Calculated properties

1. RhNbO4 (space group Pbcn), (001) surface: r²SCAN adsorption energy of intact H2 (r²SCAN) -0.81 eV
2. tantalum nickel antimonide Ta3Ni7Sb2 (space group No. 115): r²SCAN magnetic moment 0.00 Bohr magnetons per atom
3. CdCuLiSiSe2S2 (space group No. 7): r2SCAN+rVV10 magnetic moment 0.00 Bohr magnetons per atom
4. AgCaSrIO6 (space group No. 7): HSE06 calculated E_gap 2.84 eV
5. Y2CoOs3Si4 (space group P4mm): r²SCAN volume per atom 16.1 Å^3/atom
6. barium actinium copper nitride BaAc3Cu2N4 (space group No. 38): r²SCAN surface energy γ of the lowest-energy face in its most stable termination 0.58 J/m^2, Φ (lowest-energy face, lowest-energy termination) 2.00 eV
7. gallium hafnium vanadium nitride GaHfV2N2 (space group No. 194), (10-10) face: r²SCAN work function 3.36 eV
8. intermetallic Ni5RuPt4 (space group No. 65): r²SCAN volume per atom 13.1 Å^3/atom
9. NaSr5Ca2MnMo7O32 (space group P2): r2SCAN+rVV10 ΔHf -2.63 eV atom⁻¹
10. Ba8O15 (space group No. 129): DD-RSH-CAM with spin-orbit coupling calculated DD-RSH-CAM minimum direct gap minus fundamental gap 0.34 eV
11. intermetallic BaCaU2Pt4 (space group No. 13): r²SCAN maximum local moment m_max 2.20 μB, saturation magnetic polarisation Js 0.00 T, magnitude of the spin polarization at the Fermi level 0.00 %, energy of the lowest non-ferromagnetic order relative to the ferromagnetic state -20 meV per magnetic atom
12. zinc beryllium telluride ZnBeTe2 (space group No. 122): r2SCAN+rVV10 magnetic moment 0.00 Bohr magnetons per atom
13. Al3As5O12 (space group No. 146): HSE06 calculated lowest direct bandgap 5.04 eV, calculated band gap including spin-orbit coupling 5.04 eV, volumetric mass density 4.42 g/cm3, E_compound − E_competing phases 175 meV/atom
14. titanium iron aluminum antimonide Ti2Fe4AlSb (space group No. 123): r²SCAN magnetic moment 0.00 Bohr magnetons per atom
15. intermetallic MnOs2(3 1 0) (space group No. 63): r²SCAN work function 4.75 eV
16. CdAsP(0 1 0) (space group No. 24): r²SCAN surface energy γ 0.60 J/m^2
17. intermetallic Ni24Ru3OsZn4 (space group No. 221): r²SCAN volume per atom 11.3 Å^3/atom
18. intermetallic La3Mg3Ru2 (space group No. 12): r²SCAN magnetic moment 0.00 Bohr magnetons per atom
19. Pb6Sc7Hf8N12 (space group P-31m): r²SCAN volumetric mass density 9.99 g/cm3, E_compound − E_competing phases 58 meV/atom, cohesive energy (E_coh) 6.18 eV atom⁻¹, DOS at the Fermi level 0.21 per eV per atom
20. strontium calcium scandium oxide Sr2CaSc2O6 (space group No. 139): r²SCAN ΔHf -3.38 eV atom⁻¹
21. CaB4O7 (space group Pmn21), neutral Ca vacancy, Ca-rich: r²SCAN energy of formation 11.24 eV
22. ZrSeS (space group No. 162): r2SCAN+rVV10 ΔHf -1.65 eV atom⁻¹
23. intermetallic Os2GaAl3 (space group No. 5): r2SCAN+rVV10 calculated lowest direct bandgap 1.08 eV
24. yttrium telluride Y2Te3 (space group No. 70): r2SCAN+rVV10 volume per atom 34.6 Å^3/atom
25. Mg2TeSe (space group No. 115): HSE06 with spin-orbit coupling where it matters, at 300 K density of states effective mass of holes calculated with the HSE06 hybrid functional 0.68 m_0
26. intermetallic ThPd8 (space group No. 139): r²SCAN shear elastic modulus 42 GPa, E-modulus 116 GPa
27. Y2TeSe(01-12) (space group No. 160): RPBE N adsorption energy (RPBE) -1.10 eV
28. calcium iridium germanide Ca4Ir7Ge6 (space group No. 229): r²SCAN volumetric mass density 11.11 g/cm3, E_compound − E_competing phases 62 meV/atom, cohesive energy (E_coh) 5.45 eV atom⁻¹, DOS at the Fermi level 0.43 per eV per atom
29. zirconium nickel silicide ZrNiSi (space group No. 62): r²SCAN magnetic moment 0.00 Bohr magnetons per atom
30. Zr2CsBTe2 (space group No. 164): r2SCAN+rVV10 incompressibility 65 GPa
31. Ta4PtZn2 (space group P6/mmm), (30-32) surface: r²SCAN surface energy γ 2.56 J/m^2
32. lead sulfide PbS (space group No. 130): HSE06 calculated E_gap 1.86 eV [measured: PbS (Fm-3m): band gap = 0.41 eV (direct)]